Formula & Symmetry & Case & Functional & Remark & Result \\
\hline
polar o-ZrO$_{2}$ co-doped on the cation sublattice with Ge (3.12%) and Ti (3.12%) & - & stress-free, one quasi-random Zr30GeTiO64 cell, uniform polarization reversal through the tetragonal structure & GGA-PBEsol & not checked against measurements & ferroelectric switching energy barrier 27.4 meV per formula unit; end-point energy difference of the switching path (final minus initial) at fixed dopant arrangement 3.6 meV per formula unit; c-axis spontaneous polarization, half the polarization change on switching 49.5 μC/cm2 \\
fourth transition state in the aqueous cleavage of the Ge-N bond of GeF3-NH2 (a cluster model of the oxidised surface of a nitride of Ge) by HCl & - & 3 further explicit waters, etchant at 1 mol/L, its parts already together, associative path; at this point: Ge-N breaks and 3 H transfers & ωB97M-V/SMD//B3LYP-D4 & - & Wiberg index of the scissile Ge–N bond to the leaving group 0.10; intrinsic atomic orbital partial charge on the central germanium atom 1.69 e; charge of the departing N atom in the intrinsic atomic orbital basis -0.84 e \\
an adlayer of atomic O on Al/Cu-terminated η2-CuAl(001) (axes b < c < a) & - & 1.23 nm² cell & RPBE//rev-vdW-DF2 & not checked against measurements; the surface itself rearranges; at best metastable in rev-vdW-DF2; may be far too high, as forms that rebuild the surface were set aside & adlayer formation energy per adsorbate at 10.6/nm², with gas-phase O$_{2}$ as the reference state -3.38 eV \\
a-InZnO (In:Zn = 2:1) & - & Zn atom (bonded to 4 O at 1.97 to 2.09 Å), defect-free, quenched sample 3 & LAK on r²SCAN geometries & such values missed their lab check; a learned potential made the glass; the sign means little, as η is near 1 & C_Q(⁶⁷Zn) 21.8 MHz \\
HfSiO$_{4}$ (hafnium orthosilicate) & No. 141 & F–Ti complex (F$_{O}$–Ti$_{Hf}$), charge -1, spin 1, about Cs symmetry, nucleus: O with 1 Si at 1.61 Å, 1 Hf at 2.13 Å and 1 Ti at 2.26 Å, 2.26 Å from the atom with the most spin & DD-PBE0 on HSE06 geometries & - & ¹⁷O isotropic hyperfine coupling constant 3.69 MHz; anisotropic part b of the ¹⁷O hyperfine interaction (A∥ = a$_{iso}$ + 2b) 0.17 MHz; quadrupolar coupling constant χ of oxygen-17 -3.04 MHz; spin density integrated over the atom's Voronoi cell 0.028 electrons \\
4H-SiC & P63mc & vacancy on Si's site, 4H polytype, hexagonal (h) Si site, charge +2 & HSE06 (partly with r²SCAN force constants) + T-matrix & not checked against measurements; the defect's scattering is probably a little low; a charged defect's resonance can depend on the cell's size; the change in the bonds probably reaches beyond the atoms calculated; from a small supercell, whose images affect the defect strongly; a lower structure may have been missed; this charge state may not be the stable one & lowest phonon scattering resonance frequency (sharp or broad) from phase-shift analysis 7.6 THz \\
a-InZnO (In:Zn = 1:3) & - & Zn atom (bonded to 4 O; 3.88 Å from the defect) at an O vacancy holding one H (charge -1; as H on metal; the missing O was bonded to 1 In and 3 Zn; nearest metals Zn at 1.5 Å, Zn at 1.9 Å, In at 2.2 Å, Zn at 2.7 Å and Zn at 2.9 Å) & LAK on r²SCAN geometries & such values missed their lab check; a learned potential made the glass; it may ionize in a larger cell; metals trap two of the electrons, and in HSE06 such forms are almost never as stable as charge +1 & C_Q(⁶⁷Zn) 18.6 MHz \\
SiBr$_{2}$Cl adsorbed on O-precovered (11.8 nm⁻²) Si-terminated Mo$_{3}$Si(110) & - & 1.35 nm² cell & RPBE//rev-vdW-DF2 & the same calculation in rev-vdW-DF2 missed its lab check on clean surfaces; the surface itself rearranges; the layer rearranges into a higher form than its reference, and a lower one may exist; the layer has a lower arrangement that the search missed & formation energy relative to HCl(g), SiH$_{4}$(g), HBr(g) and H$_{2}$(g) -1.62 eV; shift in adsorption energy vs. the clean surface (positive if weaker) 1.06 eV \\
ScAl & No. 221 & freestanding 3.02 nm (111) film, 31 atomic layers, both faces Al-terminated, 300 K, current along [1-21] & RPBE on rescaled r²SCAN geometries & not checked against measurements & ballistic electrical conductance per unit transverse length 9.62 G₀/nm; G$_{ballistic}$/A 0.244 ×10¹⁵ S/m²; bulk-normalized ballistic conductance per area 0.637; electrical conductivity normalized to the bulk value for the same constant relaxation time 0.437 \\
bare GaAs(110) & - & reaction PH2C(CH3)3(g) → PHC(CH3)3* + H* (dissociative adsorption; PHC(CH3)3 goes to the As atom and H to the Ga atom) at two top atoms that face each other across a trough (bare Ga and bare As), 1.35 nm² cell & r²SCAN+rVV10 & - & d(P–As) at the TS (bond formed) 2.46 Å; d(H–Ga) at the TS (bond formed) 1.68 Å; TS bond length of the P–H bond that is cleaved 1.83 Å; lower limit of the transition-state imaginary frequency 62 cm-1 \\
monoclinic (P21/c) HfO2 with Sr on 6.25% of the cation sites and Mo on 6.25% of the cation sites & - & stress-free, one quasi-random Hf28Sr2Mo2O64 cell & GGA-PBEsol & not checked against measurements & pseudocubic lattice parameter, shortest axis 5.123 Å; second-longest pseudocubic lattice parameter 5.203 Å; longest edge of the pseudocubic cell 5.285 Å \\
a-InZnO (In:Zn = 1:5) & - & O atom (of a hydroxyl; neighbours Zn at 1.98 Å (which has 4 O), Zn at 2.01 Å (5 O), Zn at 2.14 Å (5 O); H at 0.968 Å; 0.97 Å from the defect) at interstitial H (charge -1; as a hydroxyl; nearest metals Zn at 2.2 Å, Zn at 2.3 Å, Zn at 2.4 Å, Zn at 2.4 Å and Zn at 2.5 Å) & r²SCAN & not checked against measurements; a learned potential made the glass; metals trap two of the electrons, and in HSE06 such forms are almost never as stable as charge +1; includes a lasting rearrangement of the glass; without the cell's charged background, about 0.2 eV higher per unit of positive charge; with the core hole its sign may differ & initial-state O 1s core-level shift (CLS) from the mean O binding energy in the defect-free film 0.27 eV; O 1s binding energy shift in the initial-state approximation, relative to the same atom without the defect 0.47 eV \\
shorted capacitor of tetragonal (P42/nmc) HfO2 (100) between O-ended RuO2(100) electrodes & - & 8 cation planes thick, clamped to the polar phase's lattice, pseudocubic indices, fourfold axis in the plane along the polar phase's long axis, rutile RuO2 strained to fit the film, abrupt single-domain model, at the narrower of its two interfaces & r²SCAN+rVV10 & not checked against measurements; the film's middle turned polar; an electrode reconstructed; the film reconstructed here & height of the first electrode layer above the film's outermost cations 1.60 Å; intralayer buckling of the electrode's 1st layer 0.92 Å; Bader charge per unit area of the electrode half nearer the interface -1.38 e/nm²; average atoms-in-molecules (AIM) charge q(O) of the film's outermost oxygen -1.12 e; maximum vertical offset Δz of the film's O from its outermost cations (positive toward the electrode) 1.38 Å \\
Co interstitial in a-As$_{2}$Se$_{3}$ & - & charge -1, mean over cells' lowest sites & r²SCAN & this method missed its lab check; a learned potential made the glass; the guest binds to a flaw of the glass in some cells & nearest-neighbor distance of Co 2.32 Å \\
Ru(10-10) (clean surface) & - & ordered monolayer of the thiol C8H18S (R-SH → RS* + ½ H2, R = octyl) & r²SCAN+rVV10 on rev-vdW-DF2 geometries & this kind of calculation missed its lab check & packing density with the lower energy per molecule (3.49 vs. 4.36) 3.49 molecules/nm² \\
SrF$_{2}$ (strontium fluoride) & No. 225 & fluorite-type structure, in tension along [111], other stresses relaxed & GGA-PBEsol & - & true stress at 15% tensile strain 6.40 GPa; true stress at 17.5% tensile strain 6.27 GPa; true stress at 20% tensile strain 5.93 GPa \\
a-InZnO (In:Zn = 1:1) & - & O atom (bonded to 4 In; 3.98 Å from the defect) at an O vacancy holding two H (charge +2; as one H on metal and a hydroxyl; the missing O was bonded to 2 In and 2 Zn; nearest metals Zn at 1.9 Å, In at 2.1 Å, Zn at 2.6 Å, In at 3.0 Å and In at 3.6 Å) & r²SCAN & not checked against measurements; a learned potential made the glass; without the cell's charged background, about 0.2 eV higher per unit of positive charge; with the core hole its sign may differ & initial-state O 1s core-level shift (CLS) from the mean O binding energy in the defect-free film 0.14 eV; O 1s binding energy shift in the initial-state approximation, relative to the same atom without the defect 0.01 eV \\
amorphous InGaZnO4 of low density (5.53 g/cm³) & - & In atom (bonded to 5 O; 3.28 Å from the defect) at an O vacancy holding two H (charge 0; as two H on metals; the missing O was bonded to 3 In and 1 Ga; nearest metals Ga at 1.9 Å, In at 2.3 Å, In at 2.4 Å, In at 2.8 Å and Zn at 3.3 Å) & r²SCAN & not checked against measurements; a learned potential made the glass; includes a lasting rearrangement of the glass; with the core hole its sign may differ & initial-state In 1s core-level shift (CLS) from the mean In binding energy in the defect-free film 0.32 eV; In 1s binding energy shift in the initial-state approximation, relative to the same atom without the defect 0.05 eV \\
hexagonal lanthanum(III) oxide & - & Si–O complex (Si$_{La}$–O$_{i}$), charge +2, spin 1/2, about Cs symmetry, nucleus: Si with 4 O at 1.65 to 1.68 Å, part of the defect, 2.96 Å from the atom with the most spin & DD-PBE0 on HSE06 geometries & - & spin density integrated over the atom's Voronoi cell -0.001 electrons \\
TiAl$_{3}$ (titanium trialuminide) & No. 139 & Re diffusion by exchange with a vacancy, starting from Re on Al's site and a vacancy of Al, whose lowest pair has Re moved to Ti's site & optB86b-vdW on r²SCAN geometries & not checked against measurements; activation energies built on it missed their lab check & barrier to migration parallel to the (001) plane 1.50 eV; upper bound on the 3D migration barrier 2.01 eV; energy of the highest solute–vacancy exchange transition state above the lowest-energy solute–vacancy pair 1.50 eV \\
MFM capacitor at 0 V (ferroelectric: Pca21 Hf$_{0.5}$Zr$_{0.5}$O$_{2}$ (111), both electrodes: Rh (111)) & - & 6 cation planes thick, ordered alloy, fcc Rh strained to fit the film, abrupt single-domain model, polarization counted from cubic fluorite, with 1/2 O removed for each outermost cation at its top interface, polarized toward the top interface & LDA on r²SCAN+rVV10 geometries & the same calculation in HSE06 missed its lab check & electron barrier height for polarization directed away from the interface 1.68 eV; electron injection barrier at the electrode to which the polarization points 1.56 eV; p-type SBH (polarization away from the interface) 2.29 eV; Φ$_{p}$ (P pointing toward the interface) 2.41 eV \\
interstitial Ag in Si-rich a-SiN:H (13 at.% H) & - & charge +1, mean over cells & r²SCAN+rVV10 on r²SCAN geometries & not checked against measurements; the glass is a bond-switching model; a lower path may be missing & barrier to diffuse 10 Å from its lowest-energy site 1.93 eV \\
InP (indium(III) phosphide) & - & Rh-on-In substitution, net spin 0 μB at charge +2 and 1 μB at charge +1 & DD-r²SCAN & from an extrapolated curve; such barriers missed their lab check, and real ones can be far lower & height of the crossing point above the initial-state minimum in the configuration coordinate diagram, electron capture at q = +2 1.57 eV \\
ordered ZnSe$_{0.25}$S$_{0.75}$ & No. 215 & Sn-on-S substitution, an ordered alloy & DD-RSH-CAM & - & free-to-bound emission linewidth at room temperature (electron capture in charge state +1) 0.42 eV \\